DFT results

TaMoSi, thin (010)-oriented layer, approximately 12 Å in thickness, {100}-oriented in the parent tetragonal frame, niobium in place of the outermost tantalum by PBEsol -> mean nearest-neighbor separation 2.519 angstrom, vertical distance between the top and bottom atoms 10.52 angstrom, nearest-neighbor distance between a substituted site and the rest of the film 2.503 angstrom
Fe2AlSi in P4/mmm, (110) surface, 7.9 Å film by MGGAC -> magnetic moment per atom 0.54 μB/atom
rhombohedral Fr3Cu3As2 in No. 166, sulfur substitutional on arsenic (S_As), 1-in-8 replacement by r2SCAN (remark: doubtful) -> substitution energy E_sub -0.25 eV
rhombohedral FrCrSe2(11-20) slab in No. 166, t_film = 7.7 Å by optB86b-vdW+U -> magnetic moment per atom 0.75 μB/atom
monoclinic MnAuO3 in No. 11, neutral oxygen-site vacancy (V_O) (next to 1 Au and 2 Mn), supercell size: 30 atoms by HSE06 (remark: not the ground state) -> calculated widest DOS gap near the Fermi level EF 1.414 eV, calculated E_LUMO − E_HOMO 1.414 eV, net magnetic moment of the simulation cell (spin only) 24 μ_B, highest spin moment of any atom 3.522 μ_B
orthorhombic Ga2SSe2 in No. 44, tellurium substitutional on selenium (Te_Se), 1-in-18 replacement by HSE06 -> calculated widest DOS gap near the Fermi level EF 2.449 eV, calculated E_LUMO − E_HOMO 2.449 eV
Cr2Rh3Zn in P4/mmm, (101) surface, 8.5 Å film by HSE12s -> mean density of states in a window of roughly ±0.2 eV centred on EF 0.304 states/eV per atom, DOS spin polarization near EF 14.98 %, highest spin moment of any atom 3.774 μ_B
CaIr2B2, thin (010)-oriented layer, thickness: approx. 9 Å by PBEsol -> mean density of states in a window of roughly ±0.2 eV centred on EF 0.404 states/eV per atom
HfTi2CrC4 in C2/m by PBEsol -> magnetic moment per atom 0.14 μB/atom
TiMo2AlC2 MAX phase by LDA (remark: doubtful: it includes the strain energy of another functional's geometry) -> E_f -0.53 eV/atom
tetragonal CsGdTe4(100) slab in No. 125, t_film = 6.8 Å by PBEsol -> electron affinity (EA) 3.92 eV
B2 TiRu, lithium substitutional on titanium (Li_Ti), 1-in-16 replacement by r2SCAN -> mean density of states in a window of roughly ±0.4 eV centred on EF 0.302 states/eV per atom